DFT results

DFT (r2SCAN) gives an O atom (bonded to 2 Ga; 2.53 Å from the defect) at an O vacancy (charge 0; the missing O was bonded to 3 Ga; nearest metals Ga at 1.6 Å, Ga at 1.6 Å, Ga at 2.9 Å, Zn at 3.7 Å and Ga at 3.7 Å) in amorphous Ga-Zn-O with Ga:Zn = 5:1 (remark: not checked against measurements; a learned potential made the glass; with the core hole its sign may differ) an initial-state oxygen 1s core-electron binding energy minus its mean value in the film without defects of -1.39 eV and an initial-state contribution to the O 1s binding energy shift, referenced to the same atom with no defect present of -0.41 eV.
hybrid DFT (HSE06) predicts that Bi on Si's site next to interstitial Cl in diamond cubic Si (Fd-3m) (in its lowest form at each charge) (remark: it may have changed its form) has a change in defect formation energy at +2% biaxial strain in the (001) plane, most favorable orientation, charge state 0 of -553 meV and an E_form(ε = +1%) − E_form(ε = 0), uniaxial σ ∥ [110], q = 0, lowest-energy orientation of -188 meV.
DFT (PBEsol) gives the band of the O-H stretch of OH bonded to Ga (one mode per cell) at the reacting site before the step O-H* + WF6 → O-WF5* + HF on amorphous InGaZnO4 surface model (OH coverage = 6.9 nm⁻²) (cell covering 1.2 square nanometres) (remark: not checked against measurements; one small patch, and a learned potential made the glass) an out-of-plane IR intensity per cell of 11 km/mol.
r²SCAN ΔSCF predicts that an O atom (bonded to 3 Zr at 2.09 to 2.11 Å; 2.8 Å from the defect's centre; 4.7 Å into the monoclinic ZrO2(010) from the electrode's outer plane) at interstitial O (4.3 Å into the monoclinic ZrO2(010) from the electrode's outer plane) in a stack of m-ZrO2(010) with TiN(001) top and bottom electrodes and 5.5 additional O atoms per nm² (remark: atoms' shifts narrowly missed their lab check; one small model of the interface; includes a wider rearrangement of the stack) has an O 1s BE shift vs. the same atom without the defect of -0.39 eV.